Computed values

Q: What does DFT (r2SCAN) give for Cs2SrMgF6 (No. 123)?
A: The quadrupole coupling size (Sr) is 69.2 MHz, the highest NQR line (Sr) is 11.5 MHz, the field gradient Vzz (Mg) is -3.83 ×10²¹ V/m², the field gradient's asymmetry (Mg) is 0.00, the quadrupole coupling size (Mg) is 18.4 MHz and the highest NQR line (Mg) is 5.53 MHz.

Task: estimate the DFT (r2SCAN) result for Sc4ZrAl2 (No. 166).
Answer: states at the Fermi level 0.89 per eV per atom